Within DFT-r2SCAN, La₂Mg₄CoCu(001) [Amm2] (terminated by half a layer of La over 2 Mg) is found to have an electron work function of 2.8 eV.
Experiment gives BiNi2BP2O10 (phase not stated) a density of 5.37 g/cm³ (single crystal, calculated from X-ray cell). Within r2SCAN+U, BiNi2BP2O10 [P21/m] is found to have an E above hull of 0.0 meV/atom, a mass per unit volume of 5.39 g/cm^3 and a formation energy with SOC of -2.103 eV/atom.
Within DFT-r2SCAN, PbTaS₂(10-10) [P6₃/mmc] (terminated by Ta over Pb₂S₄) is found to have a direction-averaged surface stress (tensile positive) of 0.2 N/m.
A random solid solution of ZrSiSSe (75% Se) [P4/nmm] was studied in DFT-r2SCAN, where its average Zr–S bond length equals 2.67 Å and its average Zr–Se bond length equals 2.75 Å.
Within r2SCAN with HSE06 band edges, N on the C site in Al₂CS [P-4m2] is found to have an E(+1/0) - E_VBM of 1.15 eV and a donor ionization energy (+1/0) of 0.04 eV.
A self-trapped hole in Th2O(PO4)2 [Cmce] was studied in DFT-r2SCAN, where its self-trapping energy equals 1.14 eV, its energy level above the valence band maximum equals 2.75 eV, its lattice deformation energy equals 1.61 eV and its hopping activation energy Ea equals 0.58 eV.
Within r2SCAN with HSE06 band edges, F on the O site in Ca₄LaO(BO₃)₃ [Cm] (Wyckoff site 2a, x = 0.17, y = 0, z = 0.08) is found to have an E(+1/0) - E_VBM of 5.14 eV, a donor ionization energy (+1/0) of 0.92 eV, an acceptor ionization energy (0/−1) of 5.39 eV and an E_CBM - E(0/−1) of 0.67 eV.
N on O's site in Ge(SeO3)2 [Pa-3] was studied in r2SCAN with HSE06 band edges, where its E_ZPL (hole capture, initial charge -1) equals 2.58 eV, its Franck-Condon shift dFC for capture of a hole by a center of charge -1 equals 0.98 eV, its average phonon energy ⟨ħω⟩ for hole trapping at a defect of charge -1 equals 63 meV, its Huang–Rhys factor (lower bound) for hole capture in the -1 charge state equals 15.5, its ΔEb (classical, nonradiative hole capture, q = -1) equals 0.66 eV and its Eem (radiative h⁺ capture, initial charge -1) equals 1.60 eV.
Ni₂Te [P-3m1] was studied in r2SCAN+rVV10, where its total DOS at the Fermi energy calculated with SOC equals 0.61 per eV per atom.
Within r2SCAN with HSE06 band edges, In on Y's site in Y3InO6 [R-3] (in the growth that favours it most) (remark: further charges may be stable) is found to have a formation energy with the Fermi level at midgap of 0.39 eV.
Within r2SCAN+rVV10 with HSE06 band edges, O on S's site in Tl4SiS4 [Cc] (site 4a at 0.47 0.06 0.62, in the growth that favours it most) (remark: further charges may be stable) is found to have a formation energy E_f of the defect with charge 0 for a Fermi level at the top of the valence band of 1.05 eV and a formation energy E_f of the defect with charge -2 for a Fermi level at the top of the valence band of 5.77 eV.
Sb on Te's site in BiSiTe3 [R-3] (in the growth that favours it most) was studied in r2SCAN+rVV10 with HSE06 band edges, where its formation energy E_f of the defect with charge 0 for a Fermi level at the top of the valence band equals 0.89 eV and its formation energy E_f of the defect with charge -1 for a Fermi level at the top of the valence band equals 0.90 eV.
Within DFT-r2SCAN, FeNiP [P-62m] is found to have an atomic volume of 11 Å3/atom.
pyrite-type SiAs₂(201) (terminated by As over As and 2 Si) was studied in DFT-r2SCAN, where its surface energy σ equals 0.6 J/m².
Within DFT-r2SCAN, ordered Hf₀.₂Zr₀.₈N(100) [I4/m] (terminated by ZrN over ZrN and HfN) is found to have a direction-averaged surface stress (tensile positive) of 1.8 N/m.
Mg on Cu's site in Cu2CdGeSeS3 [Cm] (in the growth that favours it most) was studied in r2SCAN with HSE06 band edges, where its formation energy E_f of the defect with charge +1 for a Fermi level at the top of the valence band equals -0.07 eV and its formation energy E_f of the defect with charge 0 for a Fermi level at the top of the valence band equals 1.33 eV.
Sr₂GaNbO₆(101) [I4/m] (terminated by half a layer of Ga over O, from the bulk band edges) was studied in DFT-HSE06, where its conduction band minimum below the vacuum level equals 0.8 eV.
Within r2SCAN with HSE06 band edges, S on the F site in tilasite (CaMg(AsO₄)F) (remark: further charges may be stable) is found to have a photoluminescence linewidth at 300 K for recombination of a valence-band hole with the defect in charge state -1 of 0.69 eV.
The (010) surface of Mn4GaAl [P-1] (ending in half a plane of Al over Mn) was studied in DFT-r2SCAN, where its surface energy σ equals 1.8 J/m².
Within DFT-r2SCAN, Mn₃Co₄Ga(101) [I4/mmm] (terminated by Co over Mn, Co and Mn and, on the other side, terminated by Ga over Co) is found to have a surface energy averaged over both terminations of 2.46 J/m² and an average tensile surface stress (τ11 + τ22)/2 of -0.8 N/m.
An As-on-Ga antisite in ordered GaSb₀.₁₂₅As₀.₈₇₅ [F-43m] (Wyckoff 16e, x = 0.13, y = 0.13, z = 0.13) was studied in r2SCAN with HSE06 band edges (remark: further charges may be stable), where its E_ZPL (hole capture, initial charge 0) equals 0.56 eV, its Franck-Condon shift dFC for capture of a hole by a center of charge 0 equals 0.12 eV, its average phonon energy ⟨ħω⟩ for hole trapping at a defect of charge 0 equals 23 meV, its Huang–Rhys factor (lower bound) for hole capture in the 0 charge state equals 5.4, its ΔEb (classical, nonradiative hole capture, q = 0) equals 0.39 eV and its Eem (radiative h⁺ capture, initial charge 0) equals 0.44 eV.
A random alloy of AgAl0.125Ga0.875Se2 [I-42d] was studied in DFT-r2SCAN, where its mixing energy equals 0.3 meV/atom, its symmetric Margules parameter W equals 0.013 eV per shared site, its mass per unit volume equals 5.52 g/cm^3 and its V/V_Vegard − 1 equals 0.0 %.
Within DFT-r2SCAN, the (110) surface of Fe6Ga5 [C2/m] (ending in FeGa over Fe and, on the other side, ending in Ga over Fe) is found to have a surface energy averaged over both terminations of 1.84 J/m² and an average tensile surface stress (τ11 + τ22)/2 of 1.5 N/m.
Within DFT-r2SCAN, an isolated As solute atom in Rh (remark: it replaces Rh) is found to have a solution energy relative to the elemental solute of -0.27 eV, a ΔH_sol at saturation of 1.30 eV, a volume change of the host lattice of 0.9 Å³ per solute atom and a strongest solute–vacancy binding energy among neighboring sites of 0.29 eV.